compound	space group	functional	result
Rb$_2$PuF$_6$	P$\bar{3}$m1	r²SCAN	Pu atomic magnetic moment μ(Pu) 3.50 μ_B
WNiPd$_4$	C2/c	r²SCAN	Ni atomic magnetic moment μ(Ni) 0.39 μ_B
SrRhCu	C2/m	r²SCAN	Rh atomic magnetic moment μ(Rh) 0.08 μ_B
YZnAl	Ima2	r²SCAN	Y atomic magnetic moment μ(Y) 0.10 μ_B
MnSb3(PO4)6	P1	r2SCAN+U	Mn atomic magnetic moment μ(Mn) 3.37 μ_B
Ba$_4$CuGa$_4$	P4$_2$/nmc	r²SCAN	Ba atomic magnetic moment μ(Ba) 0.05 μ_B
C16H28CoN10O10	P-1	r2SCAN+rVV10	Co atomic magnetic moment μ(Co) 2.61 μ_B
KPb$_2$NpBr$_8$	P2/m	r2SCAN+rVV10	Np atomic magnetic moment μ(Np) 3.75 μ_B
CoRh2TiO6	R3	r2SCAN+U	Co atomic magnetic moment μ(Co) 2.54 μ_B
KEuPdO3	C2/m	r²SCAN	Eu atomic magnetic moment μ(Eu) 6.05 μ_B; Pd atomic magnetic moment μ(Pd) -0.04 μ_B
Rb2TlIrO4	I-4m2	r²SCAN	Ir atomic magnetic moment μ(Ir) 0.68 μ_B; O atomic magnetic moment μ(O) 0.21 μ_B
C22H22N4NiO4	P-1	r2SCAN+rVV10	Ni atomic magnetic moment μ(Ni) 1.64 μ_B
C$_{12}$H$_{11}$Br$_2$CuN$_3$	P2$_1$	r2SCAN+rVV10	Cu atomic magnetic moment μ(Cu) 0.61 μ_B
RbLiNbCl6	P-31c	r2SCAN+rVV10	Nb atomic magnetic moment μ(Nb) 0.65 μ_B
perovskite CeFeO$_3$	-	r2SCAN+U	Ce atomic magnetic moment μ(Ce) 0.94 μ_B
Mn(SO$_4$)F	P$\bar{1}$	r2SCAN+U	F atomic magnetic moment μ(F) 0.05 μ_B